substitutional Au at the Σ5(310)[001] symmetric tilt grain boundary in fcc Cu, gold at an areal density of one atom per 0.20 nm² of interface, tensile loading normal to the interface at 0 K, no transverse strain allowed, 40-site bicrystal with a minimum width of 3.6 Å and interfaces 12 Å apart by r²SCAN (remark: not checked against measurements; too small to tell from the scatter between runs) → relative change in theoretical tensile strength from the clean GB -2.8 %